Calculated properties

According to r2SCAN+D4, CdGeCl4 (P3m1) has a density of 3.55 g/cc. According to r2SCAN+rVV10, Th2O2NCl (Pmmn) has a density of 8.95 g/cc and a cohesive energy E_c of 7.43 eV/atom. According to r²SCAN, ScSiO2(PO4) (P1) has a density of 2.52 g/cc, a ΔE vs. competing phases of 159 meV atom⁻¹ and a cohesive energy E_c of 6.19 eV/atom. At the r²SCAN level, InBF4 (Pnma) shows a density of 3.62 g/cc, a ΔE vs. competing phases of -104 meV atom⁻¹ and a cohesive energy E_c of 4.74 eV/atom. According to r2SCAN+U, the lithium vanadium oxide Li2VO3 (C2/c) has a density of 3.12 g/cc and a ΔE vs. competing phases of 12 meV atom⁻¹. At the r²SCAN level, the iridium beryllium boride Ir2BeB2 (I4/mmm) shows a density of 13.86 g/cc, a cohesive energy E_c of 6.55 eV/atom and a D(E_F) of 0.146 per eV per atom. According to r2SCAN+rVV10, the lanthanum gallium chloride La3GaCl3 (Pm-3m) has a density of 4.68 g/cc, a ΔE vs. competing phases of -19 meV atom⁻¹, a cohesive energy E_c of 4.72 eV/atom and a D(E_F) of 0.22 per eV per atom. At the r²SCAN level, the cesium potassium mercury sulfide CsK3HgS2 (P3m1) shows a density of 3.02 g/cc, a ΔE vs. competing phases of 75 meV atom⁻¹ and a cohesive energy E_c of 2.39 eV/atom. According to r2SCAN+rVV10, CsNbB2O6 (Pmn21) has a density of 3.94 g/cc, a ΔE vs. competing phases of -5 meV atom⁻¹ and a cohesive energy E_c of 6.47 eV/atom. At the r2SCAN+rVV10 level, the barium lead chloride BaPb3Cl8 (Pm-3m) shows a density of 4.96 g/cc, a ΔE vs. competing phases of 36 meV atom⁻¹ and a cohesive energy E_c of 3.66 eV/atom. According to optB86b-vdW, TeSe (P2) has a density of 5.82 g/cc, a ΔE vs. competing phases of 36 meV atom⁻¹ and a D(E_F) of 0.01 per eV per atom. According to r²SCAN, CaIrH3 (Pm-3m) has a density of 8.00 g/cc, a cohesive energy E_c of 3.80 eV/atom and a D(E_F) of 0.152 per eV per atom. At the PBEsol level, Pd3CuIn2 intermetallic (P-3m1) shows a density of 10.77 g/cc and a D(E_F) of 0.39 per eV per atom. At the r2SCAN+D4 level, YOBr (R-3m) shows a density of 4.87 g/cc. At the r²SCAN level, CrB-type NbB (Cmcm) shows a density of 7.54 g/cc, a ΔE vs. competing phases of -49 meV atom⁻¹, a cohesive energy E_c of 7.16 eV/atom and a D(E_F) of 0.23 per eV per atom. Measurements on it find a density of 7.5 g/cm³. According to optB86b-vdW, NaOCN (R3m) has a density of 1.92 g/cc and a ΔE vs. competing phases of 29 meV atom⁻¹. In experiments on it, the density is 1.937 g/cm³ (F5_1 type). According to r²SCAN, the sodium tungsten oxide NaWO3 (Pm-3m) has a density of 7.27 g/cc, a ΔE vs. competing phases of 4 meV atom⁻¹, a cohesive energy E_c of 5.80 eV/atom and a D(E_F) of 0.19 per eV per atom. According to r²SCAN, half-Heusler YNiBi has a density of 8.83 g/cc, a ΔE vs. competing phases of -3 meV atom⁻¹ and a cohesive energy E_c of 4.44 eV/atom. According to r²SCAN, LiBF4 (I41/a) has a density of 2.42 g/cc, a ΔE vs. competing phases of 39 meV atom⁻¹ and a cohesive energy E_c of 5.02 eV/atom. Experimentally, LiBF4 (P3121) has a density of 1.967 g/cm³. According to r2SCAN+rVV10, AcCuSnSe3 (Cmcm) has a density of 7.05 g/cc, a ΔE vs. competing phases of 92 meV atom⁻¹ and a cohesive energy E_c of 4.40 eV/atom. At the r²SCAN level, Nb3SiB5 (P-62m) shows a density of 6.55 g/cc, a ΔE vs. competing phases of 249 meV atom⁻¹, a cohesive energy E_c of 6.57 eV/atom and a D(E_F) of 0.39 per eV per atom. According to LDA, Sc3B4 (R-3m) has a density of 3.65 g/cc and a D(E_F) of 0.72 per eV per atom. According to r2SCAN+rVV10, SrSbSeF (P21/m) has a density of 5.33 g/cc, a ΔE vs. competing phases of 17 meV atom⁻¹, a cohesive energy E_c of 4.31 eV/atom and a D(E_F) of 0.00 per eV per atom. According to r²SCAN, CaY2C6 (C2/m) has a density of 3.73 g/cc, a cohesive energy E_c of 6.51 eV/atom and a D(E_F) of 0.188 per eV per atom. At the r²SCAN level, the sodium tin oxide Na4Sn3O8 (P4132) shows a density of 4.91 g/cc, a ΔE vs. competing phases of 30 meV atom⁻¹ and a cohesive energy E_c of 4.34 eV/atom. According to r²SCAN, Y2TaN3 (C2/m) has a density of 8.64 g/cc, a ΔE vs. competing phases of 92 meV atom⁻¹, a cohesive energy E_c of 6.76 eV/atom and a D(E_F) of 0.28 per eV per atom. At the r²SCAN level, Li6BaZn2 intermetallic (R-3m) shows a density of 2.48 g/cc, a cohesive energy E_c of 1.63 eV/atom and a D(E_F) of 0.416 per eV per atom. At the r²SCAN level, t-BaSnF4 shows a density of 5.29 g/cc, a ΔE vs. competing phases of -26 meV atom⁻¹ and a cohesive energy E_c of 4.81 eV/atom. Measurements on BaSnF4 (P4/nmm) find a density of 5.15 g/cm³ (tetragonal, X-ray density). At the PBEsol level, the yttrium tin antimonide YSn3Sb4 (Pm-3m) shows a density of 6.70 g/cc and a D(E_F) of 0.45 per eV per atom. According to r2SCAN+rVV10, RbHg2SbBr2 (Amm2) has a density of 5.81 g/cc and a cohesive energy E_c of 2.08 eV/atom. At the PBE level, the lithium beryllium silicide LiBeSi (P4/nmm) shows a density of 1.80 g/cc, a ΔE vs. competing phases of 109 meV atom⁻¹, a cohesive energy E_c of 3.33 eV/atom and a D(E_F) of 0.26 per eV per atom. At the r²SCAN level, LiCuSn2 intermetallic (P-3m1) shows a density of 6.04 g/cc, a cohesive energy E_c of 3.11 eV/atom and a D(E_F) of 0.313 per eV per atom.